{"compound": "K2CuO2", "space_group": "I4/mmm", "system": "(110) surface, 10.9 Å film", "method": "hybrid DFT (HSE06)", "total magnetic moment per atom [μB/atom]": 0.2}
{"compound": "SrCeI4", "space_group": "C2/c", "system": "(100) surface, 8.3 Å film", "method": "DFT-PBEsol", "total magnetic moment per atom [μB/atom]": 0.2}